BaIr2Sb2 (P2_1/m, No. 11) by r2SCAN meta-GGA → free-carrier plasma energy without interband screening 3.45 eV, smallest principal value of unscreened ħω_p 2.20 eV, first (lowest) plasmon energy 12.85 eV, plasmonic quality factor −ε_1/ε_2 at 633 nm 0.22, absorptance averaged over the solar spectrum in the opaque limit 45 %, T_vis of a 10 nm film 37 %
S (P2_12_12_1, No. 19) by HSE06 hybrid DFT → calculated bandgap 2.5 eV; vs measured: S (Fddd): band gap 2.5 eV
Y2ScZn2 (Immm, No. 71) by r2SCAN meta-GGA → m(Y) 0.14 μ_B, m(Sc) 0.22 μ_B
Mg3SeS2 (Immm, No. 71) by r2SCAN meta-GGA → m*_DOS (electrons) 0.69 m_0, effective conduction band density of states (300 K) 1.4e+19 cm⁻³, energy difference between the first and second conduction bands 1.52 eV, valence-band hole effective mass 0.74 m_0, m*_DOS,h 2.8 m_0, valence band effective density of states N_v at 300 K 1.2e+20 cm⁻³
Rh7SnBi2Te2 (C2/m, No. 12) by r2SCAN meta-GGA → calculated bandgap 0.0 eV
Sc3Rh4Zn (R-3m) by r2SCAN meta-GGA → volume 16 Å^3/atom
BaZnH4 (I4_1/amd, No. 141) by r2SCAN meta-GGA → absolute value of the nuclear quadrupole coupling constant of zinc 5.53 MHz, highest ν_NQR(Zn) 1.66 MHz, EFG tensor eigenvalue V_zz for H 0.80 ×10²¹ V/m², H quadrupolar asymmetry parameter η_Q 0.09, absolute value of the nuclear quadrupole coupling constant of hydrogen 0.055 MHz, highest ν_NQR(H) 0.043 MHz
Ba2HfP2N6 (R-3m, No. 166) by r2SCAN shifted to the HSE06 gap → n(E ⊥ c) at 589 nm 2.48, n_c(589 nm) 2.16
Pd2Te3 (R-3m, No. 166) by r2SCAN+rVV10 → shear modulus μ 28.2 GPa, modulus of elasticity 74.1 GPa, Poisson's ratio ν 0.31, volumetric mass density 8.39 g/cm³, bulk modulus under hydrostatic loading 62.8 GPa, universal anisotropic index 1.4
InHfTaO6 (P-31c, No. 163) by r2SCAN shifted to the HSE06 gap → optical absorption edge at 1 μm⁻¹ (direct transitions only) 5.24 eV, calculated blueshift of the absorption onset from the bandgap 0.62 eV, optical absorption edge at 10 μm⁻¹ (direct transitions only) 5.60 eV, α_dir(589 nm) 0.00 per μm, theoretical maximum power conversion efficiency of a 0.5 μm thick solar cell from direct absorption 0.0 %
Rb4AgBr5 (I4, No. 79) by HSE06 hybrid DFT → calculated bandgap 4.2 eV
Zr3NbC4 (Cmmm, No. 65) by r2SCAN meta-GGA → bulk modulus 251 GPa
SrNiPaS3 (Cmcm) by HSE06 hybrid DFT → largest magnitude of the magnetisation integrated over one Pa-centred atomic sphere 0.69 μ_B
Sr5Zn4In (P4/mmm) by r2SCAN meta-GGA → plasma frequency ω_p 4.59 eV, rms band velocity at the Fermi level 6.07 ×10⁵ m/s, electrical resistivity times electron MFP 16.0 ×10⁻¹⁶ Ω m², minimum plasma frequency 4.17 eV, highest plasma frequency ω_p in any direction 4.79 eV, resistivity scaling figure of merit ρλ for the best axis 14.0 ×10⁻¹⁶ Ω m²
Ni3PtN (Pm-3m, No. 221) by r2SCAN meta-GGA → elastic modulus c11 385 GPa, elastic modulus c12 165 GPa, elastic modulus c44 66.5 GPa
TiIrZnGa (F-43m) by r2SCAN shifted to the HSE06 gap → α_dir(589 nm) 57 per μm, theoretical maximum power conversion efficiency of a 0.5 μm thick solar cell from direct absorption 16.0 %
CaBi4Cu3O12 (Im-3, No. 204) by r2SCAN+U → magnitude of the Cu spin magnetic moment with spin-orbit coupling 0.61 μ_B
Y8CTe3Se3 (R-3m, No. 166) by r2SCAN+rVV10 → colour parameter L* 67, CIELAB a* (+ red, − green) 3, CIELAB b* (+ yellow, − blue) 18, CIELAB chroma 18
TiV2Pd (Ama2, No. 40) by r2SCAN meta-GGA → elastic modulus c11 303 GPa, elastic modulus c12 91.3 GPa, elastic modulus c13 87.6 GPa, elastic modulus c22 234 GPa, elastic modulus c23 104 GPa, elastic modulus c33 231 GPa
TbHoCl6 (C2, No. 5) by r2SCAN+rVV10 → formation energy from the elements -2.7 eV atom⁻¹
Sr2CoFeO6 (I4/mmm) by r2SCAN+U → shortest Co–O distance 1.79 Å, shortest Fe–O distance 1.87 Å, shortest Sr–O distance 2.71 Å
Fr3BrF2 (Immm, No. 71) by r2SCAN+rVV10 → conduction-band effective mass 0.36 m_0
Cs2PaS3 (Cmcm, No. 63) by r2SCAN+rVV10 → conduction-band effective mass along c 11 m_0
NiAlP (F-43m) by r2SCAN meta-GGA → bulk modulus 149 GPa